PBE+D3(BJ) run on ordered Mg₀.₅Zn₀.₅O(10-10) (space group R-3m, No. 166), 3.5 Å thick finished: valence band maximum below the vacuum level = 5.47 eV
DFT-LDA run on ordered Hg₀.₅Zn₀.₅F₂(100) (space group Cmmm, No. 65), 14.0 Å thick finished: valence band maximum below the vacuum level = 8.13 eV
DFT-LDA run on ZnK₄P₂(11-20) (space group R-3m, No. 166), 5.7 Å thick finished: valence band maximum below the vacuum level = 2.33 eV
PBE+D3(BJ) run on MoWS₃Te (space group Pmn2₁, No. 31), 2D slab, 2 monolayers (remark: doubtful) finished: valence band maximum below the vacuum level = 5.82 eV